Computed values

We ran DFT-PBEsol on Cu2CdI4 (space group P-42m) and found that its me* is 0.19 mₑ.

We ran hybrid DFT (HSE06) on BaHPZn (space group P3m1, #156) and found that its enthalpy of formation is -0.78 eV atom⁻¹.

When chalcopyrite silver aluminium selenide is calculated with DFT (r2SCAN), the theoretical VBM–CBM gap is 1.78 eV. Experiment gives it a band gap of 2.55 eV (chalcopyrite).

We ran PET-OMat-S (machine-learned potential) on CoFeSn₄ (space group I422, #97) and found that its mean atomic volume is 19.0 A^3/atom.

We ran DFT (LDA) on AlISe (space group C2/m, #12) (remark: without LO-TO splitting) and found that its highest Γ-point phonon frequency is 426 1/cm.

When BiCsLi₄RbSb (space group Pmm2, #25) (pressure: 4 GPa) is calculated with vdW-DF2, the theoretical minimum direct energy gap is 0.764 eV.

We ran LAK on N₆Ru₃Ta₂V (space group P6̄m2, #187) and found that its density of states within about 0.4 eV of the Fermi energy is 0.715 states/eV per atom.

We ran evGW0@r2SCAN on Ga₂O₆Sr₃ (space group I4/mmm, #139) and found that its theoretical VBM–CBM gap is 3.14 eV.

We ran DFT-PBEsol on CrNb₃V₂ (space group Cmmm, #65) (remark: doubtful: the cell and its end members may not have kept one structure) and found that its energy of mixing ΔE_mix (reference states: V₅Cr and Nb₅Cr, both in space group Cmmm) is 33.36 meV/atom.

When Ta2AlB (space group P63/mmc) is calculated with PET-OMat-S (machine-learned potential), the enthalpy of formation is -0.45 eV atom⁻¹.

We ran hybrid DFT (HSE06) on Cd3Zn3S2Te4 (space group P3m1) and found that its theoretical VBM–CBM gap is 0.91 eV.

We ran HISS on stannite CZTSe and found that its theoretical VBM–CBM gap is 1.21 eV. Experimentally, Cu2ZnSnSe4 (I-4) has a band gap of 1.0 eV (direct).